Calculated properties

r²SCAN predicts that Cs2Ag4BrCl5 [Amm2] has an energy of formation of -1.14 eV/atom.
GGA-PBEsol gives HfNb4MoN6 [R3, #146] an energy of formation of -1.27 eV/atom.
r2SCAN+rVV10 predicts that Y2Se3 [R-3c, #167] (remark: doubtful: it includes the strain energy of another functional's geometry) has an energy of formation of -2.18 eV/atom.
GGA-PBEsol gives CuAg3Nb4O12 [P1, #1] an energy of formation of -1.90 eV/atom.
PET-OMat-S+D3(BJ) (machine-learned potential) predicts that TiSi3C4 [Cm, #8] has an energy of formation of -0.15 eV/atom.
LAK predicts that Bi3GaS3Te2Se [Pm, #6] (remark: doubtful: it includes the strain energy of another functional's geometry) has an energy of formation of -0.35 eV/atom.
DFT-LDA gives CaNi2Ga2 [I4/mmm, #139] (remark: doubtful: it includes the strain energy of another functional's geometry) an energy of formation of -0.40 eV/atom.
MACE-MPA-0 (machine-learned potential) gives HfCr3Zn2N2 [Cm, #8] an energy of formation of -0.38 eV/atom.
GGA-PBEsol predicts that MgHfCuZn [F-43m, #216] has an energy of formation of -0.15 eV/atom.
revTPSS gives YBO2Se [Cmc2_1, #36] (remark: doubtful: it includes the strain energy of another functional's geometry) an energy of formation of -2.50 eV/atom.
r²SCAN predicts that Ti4Mo4C3N5 [P3m1] has an energy of formation of -0.83 eV/atom.
DFT-LDA predicts that MgSeO4 [I-4, #82] has an energy of formation of -1.60 eV/atom. Experimentally, MgSeO4 (phase not stated) has a formation enthalpy of -968.51 kJ/mol, or -1.673 eV/atom (298 K).
PET-OMAD-S (machine-learned potential) gives Sn3SiGe [Imm2] an energy of formation of 0.08 eV/atom.
HSE gives A15 Ta3Si [Pm-3n, #223] an energy of formation of -0.33 eV/atom. When Ta3Si (P42/n) is measured, the formation enthalpy is -37 kcal/mol (298 K).
PET-MAD-S 1.6+D3(BJ) (machine-learned potential) predicts that a nanosheet of Mo2SSeTe2 [C2/m, #12] (layer count 1) has an energy of formation of -0.48 eV/atom.
GGA-PBEsol gives ZrNbO4F [C2/m, #12] (remark: doubtful: two programs disagree under PBEsol) an energy of formation of -3.12 eV/atom.
SevenNet-0 (machine-learned potential) gives Hf2CoSn [P2_1/m, #11] (remark: doubtful: it relaxed to a cell whose proportions differ from the given one's by over 8%) an energy of formation of -0.38 eV/atom.
GGA-PBEsol gives RhPtNiAl3 [P4mm, #99] an energy of formation of -0.90 eV/atom.
DFT-LDA gives Ta3Zr3GaBi2 [P-62m, #189] (remark: doubtful: the cell's symmetry or starting geometry may have kept it from a lower structure) an energy of formation of -0.15 eV/atom.
DFT-LDA gives Ag8Cu [R-3, #148] (remark: doubtful: it includes the strain energy of another functional's geometry) an energy of formation of 0.06 eV/atom.
WC gives CaInAs [P4/nmm, #129] (remark: doubtful: it includes the strain energy of another functional's geometry) an energy of formation of -0.72 eV/atom.
GGA-PBEsol gives Ba2SrPb2Nb4O15 [P3m1] an energy of formation of -2.67 eV/atom.
vdW-DF2 gives V7Co6 [R-3m, #166] (remark: doubtful: it includes the strain energy of another functional's geometry) an energy of formation of -0.12 eV/atom.
r²SCAN gives YNbN2 [P63/mmc] an energy of formation of -1.66 eV/atom.
SCAN+rVV10 gives CaIrAl3Ga3 [P4mm, #99] (remark: doubtful: it includes the strain energy of another functional's geometry) an energy of formation of -0.51 eV/atom.
r2SCAN+rVV10 gives alpha-RuP4 [P2_1/c, #14] (remark: doubtful: it includes the strain energy of another functional's geometry) an energy of formation of -0.53 eV/atom.
GGA-PBEsol gives CuAgHgSiS4 [I-4] an energy of formation of -0.39 eV/atom.
r²SCAN gives Na3Ba3AsSb2 [P-62m, #189] an energy of formation of -1.06 eV/atom.
GGA-PBEsol predicts that cubic Laves phase LaIr2 has an energy of formation of -0.68 eV/atom.
GGA-PBEsol gives KGeF2Cl [P2_1/m, #11] an energy of formation of -2.09 eV/atom.
r2SCAN+SOC gives Cu10Sn3 [P6_3/m, #176] (remark: doubtful: it includes the strain energy of another functional's geometry) an energy of formation of 0.03 eV/atom.
SCAN+rVV10 predicts that Sn4SeSTe2 [Pm] has an energy of formation of -0.31 eV/atom.